| Crystal | System | Theory | Central atom–ligand distance d(Zr–C) [Å] | Central atom–ligand distance d(Zr–O) [Å] | Minimum bond angle θ(C–Zr–O) [deg] | θ_max(C–Zr–O) [deg] | Narrowest O–Zr–O angle [deg] | Widest O–Zr–O angle [deg] |
|---|---|---|---|---|---|---|---|---|
| gaseous ZrPh(OMe)3 | name: trimethoxo(phenyl)zirconium | ωB97X-D3(BJ) | 2.243 | 1.924 | 105 | 107 | 112 | 114 |